copper at the [11̄0] tilt Σ3 (111) symmetric coincidence-site-lattice grain boundary in BCC Ta, most energetically favourable site, 1 impurity atom per 0.76 nm² by r2SCAN → d_min(Cu-Ta) at the Cu solute 2.52 Å, Bader charge on the Cu solute atom -1.05 e, Voronoi cell volume of the Cu solute 15.4 Å3